Computed values

## (001)-oriented polar orthorhombic Hf0.5Zr0.5O2 (space group Pca2_1) between short-circuited titanium-terminated TiN(111) electrodes, 8 cation planes thick, ordered alloy, rock-salt TiN strained to fit the film, abrupt single-domain model, polarization counted from cubic fluorite, with Hf in place of all the outermost cations at its top interface, polarized away from the top interface
TASK on r²SCAN+rVV10 geometries results
remark: the same calculation in HSE06 missed its lab check; the film became distorted at an interface
φBn at the interface where P points from the electrode into the film: 1.03 eV
conduction-band offset from the electrode Fermi level (P toward the interface): 0.49 eV
Φp (P pointing away from the interface): 4.28 eV
hole SBH at the interface on the head side of the polarization vector: 4.82 eV